DFT results

PBEsol predicts that substitutional N on the C site (next to 4 Hf and 2 V) in C4Hf2NbV (space group Pmmm) (12.5% N-doped) has a near-Fermi-level density of states (DOS, window half-width ≈ 0.4 eV) of 0.320 states/eV per atom.
PBE gives Si substituting for As in Ga4AsSb3 (space group R3m) (1 in 4) a unit cell dimension a of 4.302 Å, a unit cell dimension c of 42.35 Å, a mean distance between the dopant and its 4 nearest neighbours of 2.471 Å and a change in cell volume per atom of -0.573 %.
PBEsol gives a (11-20) slab of MoNaOS (space group R3m) (7.6 Å thick) (remark: doubtful: the cells may differ in a second way, such as a distortion that only some of them made, so their differences needn't come from the stated change) a surface energy γ of 0.23 J/m².
LDA predicts that a (110) slab of zinc blende InSb (space group F-43m) (18.2 Å thick) has a surface energy γ of 0.52 J/m².
PBEsol predicts that a (001) slab of Ge2Si4W3 (space group C2/m) (13.7 Å thick) has a work function φ of 4.46 eV.
AM05 predicts that a (001) slab of C3Ta2Zr (space group Immm) (14.5 Å thick) (remark: doubtful: it includes the strain energy of another functional's geometry) has a surface energy γ of 3.99 J/m².
HSE06@PBE gives a two-dimensional structure of O4SSn (space group Pnma) (2-layer slab) a conduction band minimum below the vacuum level of 3.81 eV.
PET-OMat-S (machine-learned potential) predicts that Ag2NiSn (space group P4/nmm) has an elastic modulus C44 of 35.79 GPa.